First-principles data

According to r²SCAN+rVV10, RbNaZrBr6 (#163) has a Vzz(Rb) of -0.32 ×10²¹ V/m², a η of the EFG at Rb of 0.00, an abs(CQ) for Rb of 1.03 MHz, a highest-frequency Rb NQR line of 0.517 MHz, a Vzz(Na) of 0.14 ×10²¹ V/m² and a η of the EFG at Na of 0.00.